When the (001) CoIr surface (space group I41/amd) (7.4 Å thick film) is calculated with DFT-r2SCAN, the total magnetic moment per atom is 1.23 μB per atom. When L21 GaCo2Ta is calculated with DFT-PBEsol, the total magnetic moment per atom is 0.48 μB per atom. We ran DFT-PBEsol on Mn5RbS8 (space group C2/m) and found that its total magnetic moment per atom is 0.80 μB per atom. We ran PBEsol+SOC on NaCl-type neptunium arsenide and found that its total magnetic moment per atom is 1.62 μB per atom. We ran DFT (LDA) on the (100) Pd5Co surface (space group Cmmm) (7.6 Å thick film) and found that its total magnetic moment per atom is 0.62 μB per atom. When the (10-11) Fe6YSi6 surface (space group P6/mmm) (3.7 Å thick film) is calculated with DFT-PBEsol, the total magnetic moment per atom is 0.96 μB per atom. We ran DFT-HSE06 on the (0001) surface of CoAl3 (space group P63/mmc) (3.7 Å film) and found that its total magnetic moment per atom is 0.28 μB per atom. When CoTiSr4O8 (space group Cmmm) is calculated with SOGGA, the total magnetic moment per atom is 0.07 μB per atom. We ran DFT-PBEsol on the (010) NiLaO3 surface (space group C2/c) (10.9 Å thick film) and found that its total magnetic moment per atom is 0.02 μB per atom. We ran DFT-r2SCAN on the (11-20) CoFe6 surface (space group R-3) (10.5 Å thick film) and found that its total magnetic moment per atom is 2.59 μB per atom. We ran DFT-r2SCAN on CrPt7 (space group P-1) and found that its total magnetic moment per atom is 0.24 μB per atom. When the (110) surface of MnAgAl2 (space group P4/mmm) (7.9 Å film) is calculated with MS-B86bl, the total magnetic moment per atom is 0.78 μB per atom.